Simulation summary

With r2SCAN+rVV10, we obtain for UO2Br2 [Cmce] a formation energy of -2.2 eV/atom. Experiment gives UO2Br2 (phase not stated) a formation enthalpy of -276.6 kcal/mol (298 K).

Calculations on ZrIrAl5 [P4/mmm] with r²SCAN yield a density of 5.84 g/cm³, an energy above competing phases of 20 meV/atom, a cohesive energy of 5.09 eV/atom and a states at Fermi level of 0.31 per eV per atom.

With VASP (PBEsol with hybrid band edges), we obtain for MoS$_2$ doped to 10^15.3 cm⁻³ with niobium, grown at 675 °C in 10^−0.5 bar of hydrogen with the anion chemical potential a fraction 0.6 of the way from the anion-poor to the anion-rich limit, and subsequently annealed at 650 °C (remark: hydrogen from H2 or its compound with the anion, whichever gives it the lower chemical potential; in holes, at the solubility limit) a log10 of the doping limit per cm³ of 19.23.

Calculations on YCoO$_3$ [Pnma] with r2SCAN+U yield a volume of 10 Å³/atom.

Calculations on Ca$_2$ZrTiO$_6$ [R3] with r²SCAN yield a volume of 12 Å³/atom.

With r2SCAN (on a learned potential's structures, which DFT didn't relax again where its forces were small, with any size correction from that potential's own relaxations), we obtain for Na2VPN4 [I-4] (ion: Na, by: vacancy, directions: 3) a migration barrier for Na by vacancies in all three directions of 0.20 eV.

With r²SCAN, we obtain for RaBaO$_2$ [P4/mmm] a formation energy of -2.6 eV/atom.

With r²SCAN, we obtain for WPd$_2$Pt$_2$ [R$\bar{3}$m] a formation energy of -0.1 eV/atom.

With G0W0@r2SCAN, we obtain for Bi2HgTiO6 [R3] a calculated band gap by G0W0 of 3.39 eV.

With r2SCAN+rVV10, we obtain for La$_2$I$_3$Br$_3$ [P$\bar{6}$] a magnetic moment of 0.0 μB/atom.

With GGA-PBE, we obtain for CsNi$_3$Sn$_5$ [P6/mmm] a density of 6.16 g/cm³, an energy above competing phases of 25 meV/atom, a cohesive energy of 3.65 eV/atom and a states at Fermi level of 0.64 per eV per atom.

With r²SCAN, we obtain for a (111)-oriented surface of CaAuPb [Pnma] a work function of 3.5 eV.